Computed values

compound & symmetry & system & functional & remark & result \\
\hline
amorphous InGaZnO_x (In/Ga/Zn molar ratio 3/2/1) & - & In atom (with a share of the trapped electrons; neighbours O at 2.14, 2.19, 2.20 and 2.29 Å; nearest metal Ga at 2.58 Å; 1.57 Å from the defect) at an O vacancy (charge 0; the missing O was bonded to 1 In, 2 Ga and 1 Zn; nearest metals In at 1.6 Å, Ga at 1.6 Å, Ga at 2.7 Å, Zn at 3.1 Å and Ga at 3.2 Å) & HSE06 ΔSCF on r2SCAN geometries & not checked against measurements; a learned potential made the glass; the structure isn't a minimum in HSE06 & core-level In 3d binding-energy shift (relative to its element's mean in the defect-free film) -0.44 eV \\
reaction SiH3CH3* → SiH2CH3* + H* on Si-terminated CoSi2(111) precovered with 2.7 Me-amd per nm² & - & 1.49 nm² cell, Me-amd: N,N'-dimethylacetamidinate & rev-vdW-DF2 & the layer has a lower arrangement that the search missed; counts from the reactant's rearranged layer; the top may be too high, as its layer is in a higher form than the reactant's & Si-H distance in the transition state (breaking bond) 1.68 Å; magnitude of the transition state's imaginary frequency (rigid slab) 248 cm-1; net Bader charge on the adsorbate in the transition state -0.37 e; zero-point correction to the forward barrier -0.04 eV \\
amorphous InGaZnO_x (In/Ga/Zn molar ratio 2/1/3) & - & Ga atom (bonded to 4 O; 3.91 Å from the defect) at interstitial H (charge -1; as H on metal; nearest metals Ga at 1.6 Å, In at 2.1 Å, In at 2.9 Å, Zn at 3.4 Å and Ga at 3.7 Å) & r²SCAN & not checked against measurements; a learned potential made the glass; usually not the lowest form at this charge; includes a lasting rearrangement of the glass; without the cell's charged background, about 0.2 eV higher per unit of positive charge; with the core hole its sign may differ & initial-state Ga 1s binding-energy shift (relative to its element's mean in the defect-free film) 0.13 eV; initial-state Ga 1s binding-energy shift (relative to the same atom without the defect) -0.04 eV \\
B on the Si site of a Si dangling bond with back bonds to two C and one N, near the interface of nitrided SiO2 on (11-20) 4H-SiC & - & interface 1, 0.7 Å inside the 4H-SiC & TASK & one site in one model; one charge is only metastable; the same calculation in HSE06 missed its lab check & transition level above valence band of 4H-SiC (0/-1) 3.28 eV; transition level above valence band of 4H-SiC (-1/-2) 3.55 eV \\
Hf at the Σ7 symmetric tilt grain boundary of bcc Mo with boundary plane (321) and tilt axis [-111] & - & solute swapped for a Mo atom 0.8 Å from the plane of the boundary, one per 0.93 nm² of boundary area & r²SCAN & this method missed its lab check & segregation energy from a substitutional site in bulk Mo (negative if bound) -0.09 eV \\
pristine Ru(0001) & - & band of the rock of CH3 bonded to N (the highest in wavenumber of 3 such; one mode per cell) at the reacting site before the step SiMe3* → SiMe2* + Me* (earlier: SiMe3(NMe2) dissociates at its bond to NMe2), simulation cell of 1.0 nm² & r2SCAN+rVV10 & not checked against measurements & infrared intensity (per cell, field normal to the surface) 2.2 km/mol \\
ZrO2 & Pca2_1, #29 & Ce replacing Zr & r²SCAN & this charge state isn't settled & distance from the Ce atom to its nearest neighbour, O (charge +2) 2.11 Å; displacement of the Ce atom from the lattice site (charge +2) 0.16 Å \\
HfZrO4 & P2_1, #4 & Ca replacing Zr, chemically ordered alloy & HSE & - & distance from the Ca atom to its nearest neighbour, O (charge 0) 2.13 Å; displacement of the Ca atom from the lattice site (charge 0) 0.24 Å; distance from the Ca atom to its nearest neighbour, O (charge -2) 2.19 Å; displacement of the Ca atom from the lattice site (charge -2) 0.05 Å \\
interstitial B at the coincidence interface of tetragonal MoSi2(110) with O-terminated α-quartz SiO2(0001) & - & area per solute 1.59 nm², supercell with 9:7 surface cells, rotation angle 19°, in-plane strains in SiO2 of 4.4% and 4% & RPBE & not checked against measurements; an idealized interface, with no sites tried inside the SiO2; the partner has distorted & segregation energy from an interstitial site in bulk MoSi2 (negative if bound) (most stable site) -2.08 eV \\
In-Ga-O in the amorphous phase (In:Ga at. ratio 1:2) & - & O atom (bonded to 2 In and 1 Ga; 2.83 Å from the defect) at an O vacancy (charge +2; the missing O was bonded to 3 Ga; nearest metals Ga at 1.9 Å, Ga at 2.1 Å, Ga at 2.4 Å, Ga at 3.1 Å and In at 3.3 Å) & r²SCAN & not checked against measurements; a learned potential made the glass; without the cell's charged background, about 0.2 eV higher per unit of positive charge; with the core hole its sign may differ & initial-state O 1s binding-energy shift (relative to its element's mean in the defect-free film) 0.15 eV; initial-state O 1s binding-energy shift (relative to the same atom without the defect) -0.12 eV \\
wurtzite AlN & P63mc & Mg on Al's site next to Mg on Al's site, charge -1, spin 1/2, about Cs symmetry, nucleus: N with 2 Al at 1.86 Å and 2 Mg at 2.07 to 2.14 Å, with the most spin & HSE & - & isotropic ¹⁴N hyperfine coupling a 15.7 MHz; axial ¹⁴N hyperfine coupling b (A∥ = a + 2b) 33.1 MHz; quadrupole coupling eQVzz/h of ¹⁴N 5.79 MHz; field-gradient asymmetry η 0.16; net spin on the atom (in its Voronoi cell) 0.712 electrons; net s spin on the atom (in its PAW sphere) 0.015 electrons \\
hydroxylated wurtzite ZnO(10-10), with 3.0 terminal OH, 3.0 bridging OH and 3.0 H2O per nm² & - & Hf atom (in C6H18HfN3; bonded to 3 N, and to 2 O of the surface) of the adsorbed product of the step O-H* + Hf(NMe2)4 → O-Hf(NMe2)3* + HNMe2, coverage 0.75 per nm² & r2SCAN ΔSCF on r2SCAN+rVV10 geometries & its lab check passed, but had no case like this; its calibration, in a metal, may not carry over; the product may have lower forms; less sure for a transition metal in a compound & core-level Hf 4f7/2 binding energy (from the vacuum level of the adsorbate-free surface, calibrated to one measured line) 19.91 eV \\
clean TiN(100) after replacing N with 2 O at 1.4 nm⁻² & - & recoil ejection of TiO2 from the surface, single trajectory, E_recoil = 13.15 eV, TiO2 with its bridging ligands kicked collectively along the outward normal, 4 Ti–N + 4 O–Ti bonds to the surface, Ti depth 1.65 Å below the top atom, cell area 0.71 nm², 0 K & r2SCAN molecular dynamics & - & magnetic moment within the TiO2's atomic spheres (at 97.62 fs) 0.65 μB; magnetic moment within the TiO2's atomic spheres (at 122.35 fs) 0.34 μB; magnetic moment within the TiO2's atomic spheres (at 151.57 fs) 0.17 μB \\
Si2N2O & Cmc21 & C on N's site next to N on O's site, charge +1, spin 1/2, about C1 symmetry, nucleus: Si with 1 O at 1.64 Å, 2 N at 1.70 to 1.71 Å and 1 C at 2.02 Å, 3.15 Å from the atom with the most spin & DD-PBE0 on HSE06 geometries & the isotropic part lacks core polarization & isotropic ²⁹Si hyperfine coupling a -71.5 MHz; axial ²⁹Si hyperfine coupling b (A∥ = a + 2b) -10.3 MHz \\
m-HfO2 & - & defect pair of an O vacancy and W replacing Hf, O site with 3 Hf ligands, mean bond length 2.08 Å, net spin moment 2 μB when the charge is -2 and 1 μB when it is -3 & HISS & the spin is unsure; this method missed its lab check & transition level above valence band (-2/-3) 5.83 eV; transition level below conduction band (-2/-3) 0.75 eV \\
dissociation of adsorbed HI into H and I on the mixed Al/Rh-terminated (110) surface of RhAl at a precoverage of 4.9 I per nm² & - & A = 1.01 nm² & optB88-vdW//rev-vdW-DF2 & the same calculation in rev-vdW-DF2 missed its lab check on clean surfaces' barriers; an adsorbed state may be short-lived; a lower path, on which other bonds change too, may exist & activation barrier from the adsorbed reactant 0.41 eV \\
W & Im-3m, #229 & Au_W at the 1/2⟨111⟩ screw dislocation, slip vector 1/2⟨111⟩, line sense along ⟨111⟩, one defect per 8.2 Å of dislocation length & r2SCAN on PBEsol geometries & this method missed its lab check & binding energy to the dislocation (positive if they attract) 1.32 eV \\
interstitial Ag in amorphous In2O3 & - & midgap Fermi level & r²SCAN & not checked against measurements; a learned potential made the glass & most stable charge state 1 e \\
amorphous In-Ga-Zn oxide (In:Ga:Zn = 1:1:2) & - & In atom (neighbours O at 2.14, 2.17, 2.18 and 2.18 Å; H at 2.38 Å; nearest metal Zn at 2.75 Å; 2.02 Å from the defect) with the most spin in its sphere at an O vacancy holding one H (charge 0; as H on metal; the missing O was bonded to 3 In and 1 Zn; nearest metals Zn at 1.9 Å, In at 2.0 Å, In at 2.3 Å, In at 2.6 Å and Zn at 3.7 Å) & LAK on r2SCAN geometries & a learned potential made the glass; it may ionize in a larger cell; this form is never the stable one in HSE06 & net s spin on the atom (in its PAW sphere) 0.164 electrons; net p spin on the atom (in its PAW sphere) 0.068 electrons; net d spin on the atom (in its PAW sphere) 0.000 electrons \\
polar Pca2₁ phase of Hf0.5Zr0.5O2 with 12.5 cat.% La and 6.25 cat.% Mo & - & 0 GPa, Hf13Zr13La4Mo2O64 quasirandom supercell, single configuration & GGA-PBEsol & not checked against measurements & mean optical permittivity 5.48 \\
the product complex of the gas-phase ligand exchange WCl5 + Al(C2H5)3 → W(C2H5)Cl4 + Al(C2H5)2Cl & - & doublet & ωB97X-D3(BJ) & - & W-Cl distance (bond that the reaction breaks) 2.55 Å; W-Cl Mayer bond order (bond that the reaction breaks) 0.52; Al-C distance (bond that the reaction breaks) 3.52 Å; Al-C Mayer bond order (bond that the reaction breaks) 0.00; W-C distance (bond that the reaction forms) 2.11 Å; W-C Mayer bond order (bond that the reaction forms) 1.12 \\
a Si dangling bond (backed by one Ge, one O and one Si) with added O near the interface of HfO2/SiO2 on Si0.5Ge0.5(001) strained to Si & - & 0.6 Å into the Si0.5Ge0.5 from interface 1, the upper (001) face of Si0.5Ge0.5 against SiO2 & r²SCAN & one site in one model; the site was built around H, so may be tight; a lower structure may be missing; the passivant also bonds to other atoms; not checked against measurements & binding energy (positive if bound) relative to a free O atom (charge -1 before and after) 8.33 eV; binding energy (positive if bound) relative to a free O atom (Fermi level at the VBM of Si0.5Ge0.5) 7.73 eV; binding energy (positive if bound) relative to a free O atom (Fermi level at mid-gap of Si0.5Ge0.5) 7.94 eV; binding energy (positive if bound) relative to a free O atom (Fermi level at the CBM of Si0.5Ge0.5) 8.15 eV \\
N-decorated V_O near the interface between Al2O3 and GaN(0001) & - & a-Al2O3/GaN(0001) Ga-face, interface 1, 0.8 Å into the a-Al2O3 & HSE & one site in one model; this method missed its lab check & isotropic N-14 hyperfine coupling of the atom with the most spin (charge state 0) 29.1 MHz \\
additional H atom in a-Cu60Zr40 & - & single cell, lowest-energy site, Zr neighbors at 2.03, 2.05, 2.10 and 2.10 Å, no ZPE & r²SCAN & this method missed its lab check on diffusion barriers; a learned potential made the glass & solution energy at the most stable site (per atom, from H2 gas) -0.90 eV \\
bare (11-20) face of 4H-SiC & - & Cl atom (in Cl3Si; bonded to Si; one of 2 alike) of reacted SiCl4 (split into Cl3Si (on C and Si) and Cl (on Si)), at a coverage of 0.93/nm² & r2SCAN on r2SCAN+rVV10 geometries & other products may be lower & Bader charge of Cl (ground state) -0.72 e; Bader charge of Cl (with the core hole, counting its charge) 0.02 e; adsorbate's gain of Bader electrons with the core hole (which overstates the charge transfer) 0.26; range of the initial-state Cl 2p3/2 shifts over the like atoms (highest less lowest) 0.34 eV \\
CH2CHNCH2(a) → CH2NCHCH(a) + H(a) on the Al-terminated (10-11) face of Ni2Al3 & - & - & optB88-vdW//rev-vdW-DF2 & not checked against measurements & reaction energy (each species adsorbed separately) 0.18 eV \\
In-Ga-O in the amorphous phase (In:Ga at. ratio 1:1) & - & In atom (bonded to 6 O; 2.60 Å from the defect) at interstitial H (charge -1; as a hydroxyl; nearest metals Ga at 2.3 Å, Ga at 2.6 Å, In at 2.6 Å, In at 2.9 Å and Ga at 3.1 Å) & LAK on r2SCAN geometries & such values missed their lab check, which had only other elements; a learned potential made the glass; metals trap two of the electrons, and in HSE06 such forms are almost never as stable as charge +1; includes a lasting rearrangement of the glass & quadrupole coupling C_Q of ¹¹⁵In 265 MHz \\
gaseous AlMe(SiH3) & - & name: methyl(silyl)aluminium & binary-encounter-Bethe (BEB) theory on Hartree-Fock orbitals with an ωB97M-V threshold & this method missed its lab check & peak total electron-impact ionization cross section 11.5 Å² \\
amorphous HfO2 on amorphous InGaZnO4 & - & O atom (bonded to 2 Ga at 1.81 to 1.82 Å with an angle of 110°; 3.7 Å from the defect's centre; 4.4 Å into the amorphous InGaZnO4 from the interface) at a Ga vacancy with added 2 H (charge -1; 4.0 Å into the amorphous InGaZnO4 from the interface) in a stack & HSE & one small model of the interface; includes a wider rearrangement of the stack; the passivant doesn't stay bonded at the defect & intrinsic-atomic-orbital (IAO) charge of O (ground state) -0.82 e \\
tetragonal (P42/nmc) HfO2 with Sc on 6.25% of the cation sites and compensating vacancies on 1.56% of the O sites & - & clamped to the polar phase's (111) plane at +3% biaxial strain, in its own lowest orientation, one quasi-random Hf30Sc2O63 cell & r2SCAN+rVV10 & this method missed its lab check; the tetragonal cell is distorted, and is tetragonal only on average & energy relative to the polar Pca21 film 5.0 meV per formula unit \\
CoSi & P213 & S trapped at a vacancy of Si, S next to 7 Co and 6 Si, including the vacancy's formation, S taken from H2S with release of H2, removed Si referred to the pure element & r²SCAN & not checked against measurements & solution energy (without zero-point energy) 2.55 eV; solution energy (with zero-point energy) 2.47 eV \\
AlCl3* → AlCl2* + Cl* on Br-precovered, Al-terminated Al3Ti(110) (8.6 Br/nm²) & - & A = 1.4 nm² & harmonic transition-state theory on r2SCAN+rVV10//rev-vdW-DF2 & the same calculation in rev-vdW-DF2 missed its lab check on clean surfaces' barriers; the surface itself rearranges; the layer has a lower arrangement that the search missed; the layer rearranges into a higher form than its reference, and a lower one may exist; may include a further rebuilding of the surface; only an estimate, as no saddle converged; may be too fast, as any rise to the separated fragments isn't counted & log10 of the forward rate constant in s⁻¹ (200 °C) -1.7; log10 of the forward rate constant in s⁻¹ (300 °C) 0.6; log10 of the forward rate constant in s⁻¹ (400 °C) 2.3 \\